DFT results

At the PW91 level, the (101) surface plane of cobalt nickel silicide CoNiSi4 (P4/mmm, no. 123) (9.3 Å film) (remark: doubtful: it includes the strain energy of another functional's geometry) shows a surface energy of 1.3 J/m2.
At the r2SCAN+rVV10 level, a 2D form of zirconium tin sulfide ZrSnS4 (P2/m, no. 10) (3 layers) shows a calculated band gap of 0.4 eV.